First-principles data

(10-10) cleavage of AuSn (P6<sub>3</sub>/mmc) (NiAs-type structure, cut between atomic planes 1.26 Å apart, with Sn outermost on both sides, reconstructed in a cell of 4.36 × 11.21 Å) was studied in PBEsol on rescaled r²SCAN geometries (remark: not checked against measurements), where its work of cleavage into two relaxed surfaces with the energetically most favourable structure found at the r2SCAN level equals 1.41 J/m2.